DFT results

r2SCAN+rVV10 run on α-cristobalite SiO2(101) with 4.9 single silanols per nm², etch step (*O)3SiF + HF(g) → (*O)2SiF2 + *OH (HF breaking the Si-O back bond, with a neighbouring group of the surface as the proton's relay), 1.63 nm² cell finished: ν_imag of the transition state (lower bound) = 89 cm-1